Simulation summary

Calculations on KAgAl2Br8 (P-3) with r2SCAN+rVV10 shifted to the HSE06 gap yield a refractive index extrapolated to infinite wavelength of 1.81, an optical permittivity ε_opt of 3.26, a real refractive index (589 nm) of 1.84, a birefringence Δn at long wavelengths of 0.004, a birefringence at a wavelength of 589 nm of 0.004 and an Abbe no. of 34. With r2SCAN+rVV10 shifted to the HSE06 gap, we obtain for monoclinic C12H15ClFN (P21, #4) a refractive index extrapolated to infinite wavelength of 1.67, an optical permittivity ε_opt of 2.78, a real refractive index (589 nm) of 1.70, a birefringence Δn at long wavelengths of 0.230, a birefringence at a wavelength of 589 nm of 0.253 and an Abbe no. of 33. With r2SCAN shifted to the HSE06 gap, we obtain for BaNd2PdO5 (P4/mbm) a refractive index extrapolated to infinite wavelength of 2.16, an optical permittivity ε_opt of 4.66, a real refractive index (589 nm) of 2.22, a birefringence Δn at long wavelengths of 0.055, a birefringence at a wavelength of 589 nm of 0.068 and an Abbe no. of 28. With r2SCAN+rVV10 shifted to the HSE06 gap, we obtain for orthorhombic SrCaMgSbP (Cmc21, #36) a refractive index extrapolated to infinite wavelength of 2.86, an optical permittivity ε_opt of 8.19, a real refractive index (589 nm) of 3.48, a birefringence Δn at long wavelengths of 0.033, a birefringence at a wavelength of 589 nm of 0.377 and a photon energy hν at the 1 per micron onset of direct absorption of 1.54 eV. Calculations on orthorhombic KCu2TaSe4 (Ama2, #40) with r2SCAN+rVV10 shifted to the HSE06 gap yield a refractive index extrapolated to infinite wavelength of 2.48, an optical permittivity ε_opt of 6.14, a real refractive index (589 nm) of 2.71, a birefringence Δn at long wavelengths of 0.079, a birefringence at a wavelength of 589 nm of 0.089 and a photon energy hν at the 1 per micron onset of direct absorption of 2.76 eV. With r2SCAN shifted to the HSE06 gap, we obtain for tetragonal Rb2TlTaO4 (I-4, #82) a refractive index extrapolated to infinite wavelength of 1.83, an optical permittivity ε_opt of 3.34, a real refractive index (589 nm) of 1.87, a birefringence Δn at long wavelengths of 0.015, a birefringence at a wavelength of 589 nm of 0.007 and an Abbe no. of 24. Calculations on monoclinic RbK3Np2Te6 (C2/m, #12) with r2SCAN+rVV10 shifted to the HSE06 gap yield a refractive index extrapolated to infinite wavelength of 2.56, an optical permittivity ε_opt of 6.56, a real refractive index (589 nm) of 2.74, a birefringence Δn at long wavelengths of 0.354, a birefringence at a wavelength of 589 nm of 0.513 and a photon energy hν at the 1 per micron onset of direct absorption of 1.17 eV. Calculations on rhombohedral BiCrF6 (R-3, #148) with r2SCAN+U shifted to the HSE06 gap yield a refractive index extrapolated to infinite wavelength of 1.64, an optical permittivity ε_opt of 2.68, a real refractive index (589 nm) of 1.66, a birefringence Δn at long wavelengths of 0.014, a birefringence at a wavelength of 589 nm of 0.016 and an Abbe no. of 45. With r2SCAN shifted to the HSE06 gap, we obtain for rhombohedral CaHgF6 (R-3, #148) a refractive index extrapolated to infinite wavelength of 1.80, an optical permittivity ε_opt of 3.24, a real refractive index (589 nm) of 1.92, a birefringence Δn at long wavelengths of 0.050, a birefringence at a wavelength of 589 nm of 0.064 and a photon energy hν at the 1 per micron onset of direct absorption of 3.33 eV. Calculations on monoclinic CeHg3Se2F6 (C2/m, #12) with r2SCAN+rVV10 shifted to the HSE06 gap yield a refractive index extrapolated to infinite wavelength of 2.23, an optical permittivity ε_opt of 4.96, a real refractive index (589 nm) of 2.35, a birefringence Δn at long wavelengths of 0.261, a birefringence at a wavelength of 589 nm of 0.310 and a photon energy hν at the 1 per micron onset of direct absorption of 2.78 eV. Calculations on orthorhombic Ag2SnTeS2 (Cmc21, #36) with r2SCAN+rVV10 shifted to the HSE06 gap yield a refractive index extrapolated to infinite wavelength of 2.88, an optical permittivity ε_opt of 8.30, a real refractive index (589 nm) of 3.26, a birefringence Δn at long wavelengths of 0.135, a birefringence at a wavelength of 589 nm of 0.093 and a photon energy hν at the 1 per micron onset of direct absorption of 1.13 eV. Calculations on triclinic KNa2TiCl6 (P1, #1) with r2SCAN+U+rVV10 shifted to the HSE06 gap yield a refractive index extrapolated to infinite wavelength of 1.68, an optical permittivity ε_opt of 2.82, a real refractive index (589 nm) of 1.71, a birefringence Δn at long wavelengths of 0.015, a birefringence at a wavelength of 589 nm of 0.018 and a photon energy hν at the 1 per micron onset of direct absorption of 2.86 eV. Calculations on monoclinic Pb3S2Cl2 (C2/m, #12) with r2SCAN shifted to the HSE06 gap + spin-orbit coupling yield a refractive index extrapolated to infinite wavelength of 2.50, an optical permittivity ε_opt of 6.26, a real refractive index (589 nm) of 2.86, a birefringence Δn at long wavelengths of 0.400, a birefringence at a wavelength of 589 nm of 0.728 and a photon energy hν at the 1 per micron onset of direct absorption of 2.12 eV. With r2SCAN shifted to the HSE06 gap, we obtain for orthorhombic Gd3SbO7 (Cmcm, #63) a refractive index extrapolated to infinite wavelength of 1.98, an optical permittivity ε_opt of 3.90, a real refractive index (589 nm) of 2.01, a birefringence Δn at long wavelengths of 0.008, a birefringence at a wavelength of 589 nm of 0.008 and an Abbe no. of 42. Calculations on monoclinic K2Cr2SnO6 (C2/m, #12) with r2SCAN+U shifted to the HSE06 gap yield a refractive index extrapolated to infinite wavelength of 1.87, an optical permittivity ε_opt of 3.48, a real refractive index (589 nm) of 1.90, a birefringence Δn at long wavelengths of 0.139, a birefringence at a wavelength of 589 nm of 0.153 and an Abbe no. of 35. With r2SCAN+rVV10 shifted to the HSE06 gap, we obtain for triclinic C10H10O4 (P-1, #2) a refractive index extrapolated to infinite wavelength of 1.64, an optical permittivity ε_opt of 2.70, a real refractive index (589 nm) of 1.66, a birefringence Δn at long wavelengths of 0.179, a birefringence at a wavelength of 589 nm of 0.191 and an Abbe no. of 46.